DFT results

A neutral N vacancy (next to 2 Hf and 4 Ti) in HfTi3C2N2 (space group P4/mmm) (32-atom cell) was studied in r2SCAN, where its density of states within about 0.4 eV of the Fermi level equals 0.295 states/eV per atom.
TaWMoP3 (tantalum tungsten molybdenum phosphide) (space group No. 146) was studied in r2SCAN, where its density of states within about 0.4 eV of the Fermi level equals 0.439 states/eV per atom.
Within r2SCAN, Cd_Ga in intermetallic MnFeNiGa (space group No. 216) (on 1 of 8 sublattice sites) is found to have a density of states within about 0.4 eV of the Fermi level of 0.673 states/eV per atom, a spin polarisation near the Fermi level of -11.32 %, a net spin moment of the cell of 42.2 μB and a largest spin moment on one atom of 3.534 μB.
Cd_Si in diplatinum silicide (Pt2Si) (space group No. 139) (on 1 of 8 sublattice sites) was studied in r2SCAN-L (remark: doubtful: the cell's symmetry or starting geometry may have kept it from a lower structure), where its density of states within about 0.4 eV of the Fermi level equals 0.371 states/eV per atom.
Co_Ir (5-fold site) in LaIr2SnGe (lanthanum iridium tin germanide) (space group No. 67) (on 1 of 12 sublattice sites) was studied in vdW-DF-cx, where its density of states within about 0.4 eV of the Fermi level equals 0.611 states/eV per atom.
SrAgVTe3 (strontium silver vanadium telluride) (space group No. 11) was studied in PBEsol, where its density of states within about 0.4 eV of the Fermi level equals 0.510 states/eV per atom, its spin polarisation near the Fermi level equals 86.54 %, its shear modulus (Hill average) equals 20.40 GPa, its Young's modulus (Hill average) equals 52.87 GPa, its largest spin moment on one atom equals 2.131 μB and its Poisson's ratio (Hill average) equals 0.296.
Re_Ti in rock-salt titanium nitride (space group No. 225) (on 1 of 16 sublattice sites) was studied in PBEsol, where its density of states within about 0.4 eV of the Fermi level equals 0.433 states/eV per atom.
Within HSE06, Pb_Sb (site 2 of 3) in La2Pd3AuSb4 (lanthanum palladium gold antimonide) (space group No. 21) (on 1 of 12 sublattice sites) is found to have a density of states within about 0.4 eV of the Fermi level of 0.313 states/eV per atom.